Calculated properties

[DFT (r2SCAN)] Au4 Mg1 Zr1 (space group Cmmm, no. 65): mean imaginary dielectric constant ε₂ due to interband transitions at wavelengths of 800 to 2500 nm = 18
[DFT (r2SCAN)] Mn2 Pt3 Ta1 (space group P4/mmm, no. 123): formation enthalpy = -0.73 eV atom⁻¹
[DFT (r2SCAN)] N4 Sc1 Ti5 (space group C2/m, no. 12): interband contribution to ε2 at 0.5 eV = 41, interband contribution to ε2 at 0.75 eV = 35, interband contribution to ε2 at 1 eV = 30, interband contribution to ε2 at 1.25 eV = 27, interband contribution to ε2 at 1.5 eV = 24, interband contribution to ε2 at 2 eV = 18
[DFT (r2SCAN)] Zr4PdPt3 (space group Pm): formation enthalpy = -1.07 eV atom⁻¹
[r2SCAN shifted to the HSE06 gap] ericlaxmanite (Cu4O(AsO4)2): RI (λ = 589 nm, close to the ac-plane normal) = 1.89, refractive index at 589 nm in a direction 45° from the a axis = 2.03, refractive index at 589 nm at 23° to the c axis = 2.05
[DFT (r2SCAN)] GaPO4·H2O (space group C2/c, no. 15): electron effective mass = 0.50 m_0
[r2SCAN+rVV10] La3 Si1 Te2 (space group Immm, no. 71): number of electrons in occupied 5d states per La atom = 2.1, barycentre of the filled part of the La 5d band referenced to the Fermi energy = -2.66 eV, number of electrons in occupied 4f states per La atom = 0.2, barycentre of the filled part of the La 4f band referenced to the Fermi energy = -2.01 eV, number of electrons in occupied 3p states per Si atom = 3.1, barycentre of the filled part of the Si 3p band referenced to the Fermi energy = -1.40 eV
[r2SCAN+rVV10] Bi1 In1 P1 Sr2 (space group P21/m, no. 11): number of electrons in occupied 5s states per In atom = 1.3, barycentre of the filled part of the In 5s band referenced to the Fermi energy = -5.69 eV, number of electrons in occupied 5p states per In atom = 2.1, number of electrons in occupied 6s states per Bi atom = 1.7, barycentre of the filled part of the Bi 6s band referenced to the Fermi energy = -10.81 eV, number of electrons in occupied 6p states per Bi atom = 4.1
[r2SCAN+rVV10] C6H24I2N4O2 (space group P21/c, no. 14): E above hull = 77 meV per atom, E_coh = 3.80 eV atom⁻¹, density ρ = 2.04 g/cm^3, ΔHf (incl. SOC) = -0.379 eV atom⁻¹
[r2SCAN+U] Sr3CaCoO6 (space group R-3c): modulus of rigidity = 67.4 GPa, Young's modulus of elasticity = 169 GPa, ν = 0.25, density ρ = 5.06 g/cm^3, K = 113 GPa, universal elastic anisotropy index = 0.12
[r2SCAN + spin-orbit coupling] Li1 Pb1 Rb1 S2 (space group C2/m, no. 12): valence-band spin splitting Δv = 0.00 meV, α (VB spin splitting) = 0.00 eV Å, spin splitting of the conduction band = 0.00 meV, spin-splitting parameter α of the conduction band = 0.00 eV Å
[r2SCAN+U+rVV10] Br6 Cl2 Mn1 Sn3 (space group C2/m, no. 12): m*_DOS (electrons) = 0.53 m_0, CB effective density of states at 300 K = 9.6e+18 per cm³, energy offset of the next same-spin conduction band = 0.09 eV, mh* = 0.91 m_0, DOS effective mass m*_DOS (holes) = 1.5 m_0, VB effective density of states at 300 K = 4.6e+19 per cm³
[r2SCAN+rVV10] La1 Sb4 Sc1 Y2 (space group P2/m, no. 10): interband contribution to ε2 at 0.5 eV = 2.0, interband contribution to ε2 at 0.75 eV = 3.7, interband contribution to ε2 at 1 eV = 15, interband contribution to ε2 at 1.25 eV = 15, interband contribution to ε2 at 1.5 eV = 14, interband contribution to ε2 at 2 eV = 13
[r2SCAN+rVV10] K6Cl5F (space group C2/m): number of electrons in occupied 3p states per K atom = 6.0, DOS-weighted average of E − E_VBM over occupied K 3p states = -10.85 eV, number of electrons in occupied 3p states per Cl atom = 5.8, DOS-weighted average of E − E_VBM over occupied Cl 3p states = -0.49 eV, number of electrons in occupied 2p states per F atom = 5.8, DOS-weighted average of E − E_VBM over occupied F 2p states = -0.95 eV
[r2SCAN+U shifted to the HSE06 gap] MnTa2O6 (manganese tantalate) (space group P-31m, no. 162): photon energy at which the direct absorption coefficient reaches 1 μm⁻¹ = 4.46 eV, computed optical absorption onset relative to Eg = 0.25 eV, photon energy at which the direct absorption coefficient reaches 10 μm⁻¹ = 4.59 eV, absorption coefficient at 589 nm from direct transitions = 0.00 per μm, ideal solar cell efficiency for a 0.5 μm thick absorber with direct absorption only = 0.0 %
[r2SCAN+rVV10] Au1 Br4 K5 (space group C2/m, no. 12): computed lowest direct bandgap including spin-orbit interaction = 3.63 eV